DFT results

ReSbO6 in R-3; a learned potential, which relaxed it where DFT didn't; MLIP equilibrium volume V0 11.67 A^3/atom; formation energy E_f from a purely MLIP-based relaxation -1.412 eV/atom; distance to the convex hull for the structure optimised solely with a machine-learnt potential 91 meV/atom
HfIrGa in Pnma; a learned potential, which relaxed it where DFT didn't; MLIP equilibrium volume V0 16.87 A^3/atom; formation energy E_f from a purely MLIP-based relaxation -0.853 eV/atom; distance to the convex hull for the structure optimised solely with a machine-learnt potential 55 meV/atom
SrTbAl4 in R-3m; a learned potential, which relaxed it where DFT didn't; MLIP equilibrium volume V0 21.51 A^3/atom; formation energy E_f from a purely MLIP-based relaxation -0.400 eV/atom; distance to the convex hull for the structure optimised solely with a machine-learnt potential 30 meV/atom
YbCuBi in P63mc; a learned potential, which relaxed it where DFT didn't; MLIP equilibrium volume V0 23.23 A^3/atom; formation energy E_f from a purely MLIP-based relaxation -0.560 eV/atom; distance to the convex hull for the structure optimised solely with a machine-learnt potential 14 meV/atom
La2B2CN in P2_1/m; a learned potential, which relaxed it where DFT didn't; MLIP equilibrium volume V0 15.54 A^3/atom; formation energy E_f from a purely MLIP-based relaxation -0.755 eV/atom; distance to the convex hull for the structure optimised solely with a machine-learnt potential 86 meV/atom
BaLaAl6 in P4/nmm; a learned potential, which relaxed it where DFT didn't; MLIP equilibrium volume V0 23.50 A^3/atom; formation energy E_f from a purely MLIP-based relaxation -0.351 eV/atom; distance to the convex hull for the structure optimised solely with a machine-learnt potential 46 meV/atom
NbIrGa in P63/mmc; a learned potential, which relaxed it where DFT didn't; MLIP equilibrium volume V0 15.17 A^3/atom; formation energy E_f from a purely MLIP-based relaxation -0.564 eV/atom; distance to the convex hull for the structure optimised solely with a machine-learnt potential 63 meV/atom
BaRuGe in Cmcm; a learned potential, which relaxed it where DFT didn't; MLIP equilibrium volume V0 29.93 A^3/atom; formation energy E_f from a purely MLIP-based relaxation -0.427 eV/atom; distance to the convex hull for the structure optimised solely with a machine-learnt potential 38 meV/atom